{"compound": "MgO₃V", "space_group": "Cmcm, No. 63", "method": "Boltzmann equation in r²SCAN+U", "share of the lattice thermal conductivity that is tunnelling between modes at 600 K by the Boltzmann equation in r2SCAN+U [%]": 9.48, "mean width of the phonons, as a share of their frequency, at 600 K by the Boltzmann equation in r2SCAN+U [%]": 3.98}